Calculated properties

crystal	space group	case	theory	remark	result
ordered AlTe0.25Se0.25S0.5	-	isolated sheet	WC	doubtful	ionisation energy 5.14 eV
Cu2VN2Br	P-6m2	-	SevenNet-l3i5 (machine-learned potential)	-	formation enthalpy 0.02 eV atom⁻¹
NaLiCrO4	Cmcm	-	DFT (PBEsol)	-	CBM effective mass 5.49 m0
Sb2Se2Te	-	sheet, -3% biaxial strain in its plane	HSE06@PBE	-	computed E_g^dir 1.372 eV
ordered SnS1.25Se0.75	P3m1	+2% biaxial strain in the (0001) plane	DFT-LDA	doubtful: the gap is so narrow that the bands may be inverted	direction-averaged hole mass m_h (harmonic mean) 0.676 m0
TaWSSe3	P3m1	-	DFT (PBE)	doubtful: it includes the strain energy of another functional's geometry	formation enthalpy -0.74 eV atom⁻¹
Pt3HgO6	Cmmm	-	MACE-MPA-0 (machine-learned potential)	-	formation enthalpy -0.63 eV atom⁻¹
BaPI	Cc	+1.6% biaxial strain in the (010) plane	PW91	-	ΔE vs. the undeformed cell 2.556 meV per atom; average in-plane normal stress (+ tensile, − compressive) 0.685 GPa